First-principles data

SevenNet-l3i5+D3(BJ) (machine-learned potential) gives WMoS$_{2}$Se$_{2}$ in Pm, monoclinic (remark: without LO-TO splitting) a highest Γ-point phonon frequency of 416 cm^-1.

PET-OMAD-S (machine-learned potential) predicts that PbSi5Ge6 in P-4m2 (remark: without LO-TO splitting) has a highest Γ-point phonon frequency of 390 cm^-1.